First-principles data

| compound | system | theory | remark | Arrhenius activation energy of the reaction from the adsorbed state (250 °C) [eV] | log10 of the prefactor of the reaction from the adsorbed state in s⁻¹ (250 °C) | log10 of the rate constant of the reaction from the adsorbed state in s⁻¹ (250 °C) | log10 of the reverse rate constant in s⁻¹ (250 °C) | log10 of the forward rate per site in s⁻¹, ignoring the reverse reaction (250 °C) |
|---|---|---|---|---|---|---|---|---|
| amorphous SiO2 with 4.1 OH/nm² | reaction O-H* + Ru(C6H6)(chd) → O-Ru(C6H6)(chd·H)* (Ru(C6H6)(chd) = (benzene)(1,3-cyclohexadiene)ruthenium) at a full inhibitor layer of bis(dimethylamino)dimethylsilane (bound by SiMe2(NMe2)2 + H* → SiC4H12N* + C2H7N; 2.1 per nm²), at a gas pressure of 10 Pa, in a 1.45 nm² simulation cell | transition-state theory on r2SCAN+rVV10 | not checked against measurements; one patch of a glass that a learned potential made; the slab has a lower form; with estimated vibrations | 2.18 | 12.5 | -8.5 | 6.3 | -16.0 |